Computed values

Calculations on MgH2 (magnesium hydride) (space group Pnma) with LDA (remark: doubtful: it includes the strain energy of another functional's geometry) yield a relative energy vs. the Pbcn polymorph of 48.28 meV atom⁻¹.

With GFN1-xTB (tight binding), we obtain for fluorite TiO2 (space group Fm-3m) a relative energy vs. the Pbcn polymorph of 407.1 meV atom⁻¹.

Calculations on rh-In2O3 with rSCAN (remark: doubtful: it includes the strain energy of another functional's geometry) yield a relative energy vs. the Pbcn polymorph of -18.06 meV atom⁻¹.

With WC, we obtain for AlTaO4 (space group I41md) (remark: doubtful: it includes the strain energy of another functional's geometry) a relative energy vs. the Pbcn polymorph of 37.49 meV atom⁻¹.